First-principles data

Rb2Y2HfSe6 [C2/m] / r2SCAN+rVV10 / electrons per atom (filled shells, Rb 4p) 6.0 / band centre from the valence band top (filled shells, Rb 4p) -10.67 eV / electrons per atom (filled shells, Y 4d) 1.8 / electrons per atom (filled shells, Hf 5d) 2.5 / electrons per atom (filled shells, Se 4p) 4.8 / band centre from the valence band top (filled shells, Se 4p) -1.82 eV